Crystal  Space group  Theory  Result
BaAgZnAs2  I-4m2, no. 119  DFT-r2SCAN  density ρ 6.535 g/cc; mean nearest-neighbour distance 2.797 angstrom; a 4.283 angstrom; c 12.75 angstrom; ⟨d⟩ from the Ag site to its 4 NNs 2.633 angstrom
Sn3S3Se2Te  P3m1  rVV10  density ρ 5.183 g/cc; mean nearest-neighbour distance 2.733 angstrom; a 3.868 angstrom; c 18.24 angstrom; Sn-site bond distance averaged over the first neighbor shell 2.706 angstrom
Zn2Si2PSb3  C2, no. 5  DFT-HSE06  density ρ 4.809 g/cc; mean nearest-neighbour distance 2.424 angstrom; a 12.85 angstrom; cell length b 5.937 angstrom; c 5.884 angstrom; angle β between the conventional lattice vectors a and c 116.2 °
BaAs  P-6m2, no. 187  DFT-r2SCAN  density ρ 4.825 g/cc; mean nearest-neighbour distance 2.997 angstrom; a 5.175 angstrom; c 6.299 angstrom; As-site bond distance averaged over the first neighbor shell 2.607 angstrom